Within rev-vdW-DF2, the bond scission of adsorbed CH$_{3}$C(C)CC(CH)CH$_{2}$ that gives CH$_{2}$C(C)CC(CH)CH$_{2}$* and H* on ruthenium (10$\bar{1}$5) (remark: this method missed its lab check) is found to have an activation barrier from the adsorbed reactant of 0.42 eV.

the reaction BC* → B* + C* on Mo(110) was studied in r2SCAN+rVV10//rev-vdW-DF2 (remark: the same calculation in rev-vdW-DF2 missed its lab check), where its activation barrier from the adsorbed reactant equals 1.26 eV.